Simulation summary

Within DFT-r2SCAN, AgAuF7 (Pnma) is found to have a magnetic moment per atom of 0.00 Bohr magnetons per atom.
Within r2SCAN+rVV10, AuIrF6 (P-1) is found to have a T_C of 105 K, a T_MFA of 144 K, a Θ_CW of 139 K, a bandwidth of spin-wave excitations of 146 meV, a spin wave stiffness D of 189 meV Å² and an exchange stiffness parameter of 1.4 pJ/m.
Ca2Ru2SnSi (P4mm) was studied in DFT-r2SCAN, where its mean atoms-in-molecules (AIM) charge on Ca equals 1.36 e, its mean atoms-in-molecules (AIM) charge on Ru equals -0.98 e, its mean atoms-in-molecules (AIM) charge on Sn equals -0.59 e and its mean atoms-in-molecules (AIM) charge on Si equals -0.17 e.
The 119Sn Mössbauer spectrum of Mg3In3Sn2 (Pmmm) was studied in DFT-r2SCAN, where its Sn isomer shift relative to CaSnO3 or SnO2 equals 2.47 mm/s, its quadrupole splitting ΔE_Q of Sn equals -0.93 mm/s, its main component V_zz of the EFG tensor at Sn equals 9.93 ×10²¹ V/m² and its η of the EFG at Sn equals 0.91.
ThIrSb (F-43m) was studied in r2SCAN+rVV10, where its B/G ratio equals 2.98, its longitudinal elastic wave velocity (v_l) equals 4.01 km s⁻¹, its shear-wave speed c_s equals 1.93 km s⁻¹, its v_m equals 2.17 km s⁻¹, its Debye temperature (Θ_D) equals 220 K and its glass limit of κ_lat equals 0.51 W m⁻¹ K⁻¹.
Within DFT-r2SCAN, LiMgAuS2 (Pccm) is found to have an average QTAIM atomic volume of Li of 3.9 Å³, an average QTAIM atomic volume of Mg of 6.3 Å³, an average QTAIM atomic volume of Au of 27.4 Å³ and an average QTAIM atomic volume of S of 31.4 Å³.
Within r2SCAN+rVV10, AuSnGeAs (R3m) is found to have an average QTAIM atomic volume of Au of 28.6 Å³, an average QTAIM atomic volume of Sn of 25.1 Å³, an average QTAIM atomic volume of Ge of 19.8 Å³ and an average QTAIM atomic volume of As of 27.4 Å³.
Within DFT-r2SCAN, Ti8Bi (I4/mmm) is found to have a DOS(E_F) (with SOC) of 1.02 per eV per atom.
La2Pd9Bi (P4/mmm) was studied in DFT-r2SCAN (remark: metallic, and in good metals electrons carry most of the heat), where its B/G ratio equals 2.76, its longitudinal elastic wave velocity (v_l) equals 4.10 km s⁻¹, its shear-wave speed c_s equals 2.02 km s⁻¹, its v_m equals 2.27 km s⁻¹, its Debye temperature (Θ_D) equals 258 K and its glass limit of κ_lat equals 0.66 W m⁻¹ K⁻¹.
Within DFT-r2SCAN, CrFe2Rh2 (C2/c) is found to have a number of electrons in occupied 3d states per Cr atom of 4.9, an occupied Cr 3d band centre relative to E_F of -2.54 eV, a number of electrons in occupied 3d states per Fe atom of 6.5, an occupied Fe 3d band centre relative to E_F of -3.27 eV, a number of electrons in occupied 4d states per Rh atom of 8.4 and an occupied Rh 4d band centre relative to E_F of -3.00 eV.
Within r2SCAN+rVV10, In2PoS4 (I4/m) is found to have a nearest-neighbour bond length d(In–S) of 2.49 angstrom and a nearest-neighbour bond length d(Po–S) of 2.77 angstrom.
MgV3O(PO4)3 (P21) was studied in r2SCAN+U, where its number of electrons in occupied 3d states per V atom equals 3.1, its centroid of the occupied V 3d PDOS (E_VBM = 0) equals -2.51 eV, its number of electrons in occupied 3p states per P atom equals 1.0, its centroid of the occupied P 3p PDOS (E_VBM = 0) equals -7.29 eV, its number of electrons in occupied 2p states per O atom equals 5.1 and its centroid of the occupied O 2p PDOS (E_VBM = 0) equals -5.00 eV.
BaMgIrO6 (P312) was studied in r2SCAN shifted to the HSE06 gap, where its computed energy difference ΔE (absorption onset minus band gap) equals 0.16 eV, its direct optical absorption onset E_onset at 10 μm⁻¹ equals 1.41 eV, its direct contribution to the absorption coefficient at 589 nm equals 11 per μm and its maximum theoretical PV efficiency for a 0.5-micrometer-thick absorber (direct absorption only) equals 27.6 %.
In the lab, Sb2O3 (Pccn) shows an optical gap of 3.3 eV (orthorhombic). Within DFT-HSE06, valentinite (Sb2O3) is found to have a computed VBM–CBM gap of 3.19 eV.
BaZn2Si2 (I4/mmm) was studied in DFT-r2SCAN, where its mean interband ε″ (800–2500 nm) equals 12.
Zr4Nb2C3Sb3 (C2/c) was studied in DFT-r2SCAN, where its DOS(E_F) (with SOC) equals 0.48 per eV per atom.